First-principles data

| formula | space group | system | functional | remark | result | experimental value |
|---|---|---|---|---|---|---|
| LaTh₃Sb₄ | Cmmm | - | r²SCAN+rVV10 | - | net moment 0.00 μB/atom | - |
| 2H-stannic sulfide | - | - | TASK | - | calculated excess of the least direct gap over the band gap in TASK 0.48 eV | - |
| La4BiSe3 | Pmmm | - | DFT (r2SCAN) | - | plasma energy in r2SCAN 3.97 eV; resistivity at 300 K of a square wire 8 nm wide in r2SCAN 42.8 μΩ cm; phonon-limited resistivity at 77 K by Ziman's formula in r2SCAN 7.55 μΩ cm; Drude lifetime of the electrons at 300 K in r2SCAN 8.5 fs; rise of the phonon-limited resistivity with temperature at 300 K in r2SCAN 0.344 % per K; ratio of the highest to the lowest resistivity by direction 1.69 | - |
| Th₂SbN₂ | I4/mmm | - | DFT (r2SCAN) | - | net moment 0.00 μB/atom | - |
| sulvanite Cu3NbTe4 | P-43m | - | DFT (r2SCAN) | - | energy of formation -0.36 eV/atom | - |
| YMgCd | P-62m | (10-11) slab | DFT (r2SCAN) | - | surface energy 1.14 J/m2 | - |
| trigonal strontium digermanide | - | - | DFT (r2SCAN) | - | root-mean-square Fermi velocity 5.20 10⁵ m/s; plasma frequency along a 1.83 eV; plasma frequency along b 1.83 eV; plasma frequency along c 1.06 eV | - |
| YRuO₄ | P2₁/c | - | hybrid DFT (HSE06) | - | calculated band gap 1.89 eV | - |
| Cu2MgSiSeS3 | Cm | - | Boltzmann equation in r²SCAN | - | share of the lattice thermal conductivity that is tunnelling between modes at 300 K by the Boltzmann equation in r2SCAN 2.55 %; ratio of the best direction's lattice thermal conductivity to the worst's at 300 K by the Boltzmann equation in r2SCAN 1.18; lattice thermal conductivity in its worst direction at 300 K by the Boltzmann equation in r2SCAN 4.76 W/(m K); mean width of the phonons, as a share of their frequency, at 300 K by the Boltzmann equation in r2SCAN 2.78 %; mean lattice thermal conductivity in r2SCAN at 300 K 5.33 W/(m K) | - |
| HgZn₂S₃ | Fdd2 | - | r²SCANh | - | energy of formation -0.75 eV/atom | - |
| Mg₃Ni₃MnO₈ | R-3m | - | r²SCAN+U | - | calculated band gap 2.33 eV | - |
| NiAlTeO₆ | Pc | - | r²SCANh | - | volume 9.7 Å³/atom | - |
| Pd₂NbAl | Fm-3m | (221) slab | DFT (r2SCAN) | - | work function 4.46 eV | - |
| Cu2In2SiS6 | Cc | - | derived from AMSET without the carriers' screening of phonons (r²SCAN's bands fitted to HSE06's, with spin-orbit coupling), and from the phonons' Boltzmann equation (r²SCAN) | - | peak figure of merit with holes at 600 K for the lattice scaled from 300 K 0.402 | - |
| beta-dimagnesium silicide | - | start: r²SCAN | G0W0 from r²SCAN | - | least direct gap by G0W0 from r2SCAN 2.67 eV; excess of the least direct gap over the band gap by G0W0 from r2SCAN 1.90 eV | smallest direct gap 2.27 eV (antifluorite, E0 transition at k = 0, tentative assignment, electroreflectance) |
| zinc telluride (ZnTe) | - | temperature: 900, bands: hse06, doping: 20 | Boltzmann transport at a constant relaxation time (r²SCAN's bands fitted to HSE06's, with spin-orbit coupling) | - | Seebeck coefficient with 10²⁰ holes per cm³ at 900 K from the bands alone 218 μV/K; conductivity mass with 10²⁰ holes per cm³ at 900 K 0.53 mₑ; complexity factor with 10²⁰ holes per cm³ at 900 K 1.9; peak power factor with holes at 900 K for 10 fs 30.8 μW/(cm K²); peak power factor with holes at 900 K for 10 fs along the best axis 30.8 μW/(cm K²); ratio of the best axis's peak power factor with holes at 900 K to the worst axis's at that doping 1.0 | - |
| Ti3P-type Nb3Si | P42/n | (210) surface | DFT (r2SCAN) | - | work function 3.96 eV | - |
| ZnScGaO₄ | P4₃22 | - | at 0 K, r²SCAN+rVV10 | - | largest clamped Pockels coefficient r 0.02 pm/V; largest clamped n³r 0.10 pm/V; clamped n³r over the permittivity along the field in the best direction 0.01 pm/V | - |
| ZnAlSbTe | R3m | (11-20) slab | r²SCAN+rVV10 | - | surface energy 0.60 J/m2 | - |
| ZrPdSb | Pnma | - | G0W0 from r²SCAN | - | lifetime of electrons at 2 eV by G0W0 4.9 fs; inelastic mean free path of electrons at 2 eV by G0W0 1.0 nm; inelastic mean free path of electrons at 5 eV by G0W0 0.6 nm; lifetime of holes at 2 eV by G0W0 8.0 fs; inelastic mean free path of holes at 2 eV by G0W0 2.4 nm | - |
| Mg₆Ge₂Si | Immm | (015) slab | DFT (r2SCAN) | - | surface energy 0.77 J/m2 | - |
| Ba₂LaNi₃O₇ | Pmmm | - | DFT (r2SCAN) | - | density 6.54 g/cm³; energy above competing phases 61 meV/atom; cohesive energy 5.38 eV/atom; states at Fermi level 0.10 per eV per atom | - |
| wolframite-type zinc molybdenum oxide | - | - | r²SCANh | - | electronic permittivity 5.05; lowest optical vibration at Γ 91 cm⁻¹; highest vibration at Γ, with the longitudinal shift 928 cm⁻¹ | - |
| double perovskite barium indium tantalate | - | temperature: 300 | hybrid DFT (HSE06) | - | lattice thermal conductivity along c at 300 K by the Boltzmann equation in HSE06 5.59 W/(m K) | - |
| La₃NiAu₃ | R3 | spin polarisation off | r²SCAN+rVV10 | - | energy of formation -0.71 eV/atom | - |
| CaCd₄Te₅ | I-4m2 | (001) slab | r²SCAN+rVV10 | - | surface energy 0.44 J/m2 | - |
| Sc6N5 | C2/m | - | DFT (r2SCAN) | - | energy of formation -2.00 eV/atom | - |
| Mn₃As | Cmcm | - | DFT (r2SCAN) | - | volume 15.3 Å³/atom | - |
| Cu5O2(AsO4)2 | P-1 | - | r²SCAN+U | without scattering by spins | lattice thermal conductivity along a at 300 K by the Boltzmann equation in r2SCAN+U 3.69 W/(m K); lattice thermal conductivity along b at 300 K by the Boltzmann equation in r2SCAN+U 2.66 W/(m K); lattice thermal conductivity along c at 300 K by the Boltzmann equation in r2SCAN+U 2.47 W/(m K); lattice thermal conductivity in its best direction at 300 K by the Boltzmann equation in r2SCAN+U 4.23 W/(m K); mean lattice thermal conductivity with one isotope of each element at 300 K by the Boltzmann equation in r2SCAN+U 2.82 W/(m K) | - |
| Sc6VO12 | R-3 | (0001) surface | DFT (r2SCAN) | - | surface energy 0.81 J/m2 | - |
| CuHg₂AlS₄ | I-42m | - | r²SCAN+rVV10 | - | density 5.96 g/cm³; energy above competing phases 35 meV/atom; cohesive energy 3.28 eV/atom | - |
| niobium hemicarbide (Nb₂C) | P-3m1 | - | DFT (r2SCAN) | - | volume 14.1 Å³/atom | - |